formula  space group  system  functional  remark  result
Cd2HgSe3  Imm2  -  r2SCAN+rVV10  -  compression modulus 54 GPa
zinc-blende GaP  -  -  B3LYP  -  net magnetization 0.00 μB/atom
ScLuO2  R-3m  -  r²SCAN  only rough, in a semimetal  plasma frequency anisotropy ωp,mid/ωp,max along the principal axes 1
Ti2Si2O7  C2/m  -  GGA-PBEsol  -  enthalpy of formation -2.82 eV atom⁻¹
Ba2CuAs2O8  C2/m  -  Boltzmann equation in r2SCAN+U  -  relative contribution of phonon coherences to the lattice thermal conductivity at 300 K (BTE, r2SCAN+U) 10.00 %; mean fractional linewidth ⟨Γ/ω⟩ at T = 300 K from the r2SCAN+U phonon Boltzmann equation 3.10 %
In4Au2Pr  Pnma  (010)-oriented surface  r²SCAN  -  electron work function 3.98 eV
CaDy4Zn5  P4/mmm  -  anisotropic Eliashberg theory in r2SCAN  -  anisotropic Eliashberg Tc (r2SCAN, with any spin-orbit correction) 1.8 K
FeTbO3  R-3  -  r2SCAN+U  -  shear modulus G 61 GPa; modulus of elasticity 163 GPa
Ta6O  C2/m  -  r2SCAN, for the best-conducting or the mean polarisation  above a zero of ε1 at 1.21 eV that is too damped to count  lowest plasmon energy for the most conductive or the average polarisation 21.55 eV
Ga3CuSc2  Pmm2  -  r2SCAN, from the optical spectrum  -  ωp,intra 4.55 eV
ordered Ba0.5Ca0.5Ga2O4  Imm2  -  PBEsol, with HSE06's band energies  -  share of electron resistivity from LA and TA phonon scattering (nearest 5%) 5 %; momentum relaxation time τm of electrons 12 fs; mobility of electrons along the most favourable axis, calculated with full matrix elements 59 cm²/Vs; n-type Seebeck coefficient magnitude predicted by that model for 10¹⁸ carriers/cm³ 330 μV/K; DOS effective mass m*d of electrons with HSE06 band energies 0.37 mₑ; μ(m*_DOS/m0)^(3/2) for electrons 13 cm²/Vs
Cu2MgSiTe4  I-4  -  at 0 K, r2SCAN+rVV10  -  largest component of the clamped Pockels tensor 4.94 pm/V; largest n³r at constant strain 149.7 pm/V; clamped (n³r/ε)_max with ε along the field 13.44 pm/V
Rb2S5  P212121  -  HSE06, with r2SCAN's spin-orbit correction  -  calculated absorber energy bandgap (Eg) in the photodiode 2.72 eV
Ga2Cu5Pd  Pbam  (101)-oriented surface  r²SCAN  -  E_surf 1.47 J/m2
Pd2AgBi  Fm-3m  (110) surface  r²SCAN  -  electron work function 4.50 eV
Sn3SrTe4  Pm  -  r2SCAN+rVV10  -  enthalpy of formation -0.68 eV atom⁻¹
PaVO5  C2/c  -  r2SCAN+U  -  D_calc 5.03 g/cc; energy above the convex hull of competing phases -12 meV atom⁻¹
Ta2MgSr3O9  P-3m1  -  r2SCAN, of the electrons alone, at long wavelengths  -  n_max − n_min 0.023; refr. index 2.006
NiHf6Sb2  P-62m  -  r²SCAN  -  cell volume per atom 20.5 Å3/atom
Al2GeSe  I-42d  gap: HSE06, wavelength: 633, pitch: 285, height: 316  an index that was given by hand  with an index that was given by hand  metalens zone efficiency at 633 nm 71.8 %; film n at 633 nm 3.35; imaginary refractive index k of the film at 633 nm 0.02
MnNbGe  P-62m  -  r²SCAN  -  maximum on-site magnetic moment 3.28 Bohr magnetons; net magnetization 0.00 T; absolute value of the spin polarization at EF 0.00 %; lowest energy among non-FM spin configurations, referenced to FM -38 meV per magnetic atom
pyrochlore Ta2Ca2O7  -  element: Ca  r2SCAN, harmonic  -  lowest Γ-point optical phonon frequency (r2SCAN, negative if imaginary) 53 cm-1; largest vibrational wavenumber at the Brillouin-zone centre (r2SCAN, LO shift omitted) 911 cm-1; ω_min at cell-doubling q-points (r2SCAN, negative if imaginary) 51 cm-1; r2SCAN most negative phonon frequency (0 if no imaginary modes) 0 cm-1; maximum phonon energy ħω_max (r²SCAN) 918 cm-1; mean vibrational frequency from the r²SCAN functional 340 cm-1
CdPr3N  Pm-3m  -  r²SCAN  -  cell volume per atom 26.2 Å3/atom
Ni8Fe3  C2/m  -  Meep, on r2SCAN  -  365 nm extinction ratio as a wire-grid polarizer 27.9 dB; wire-grid transmission for the passed polarisation at 365 nm 71 %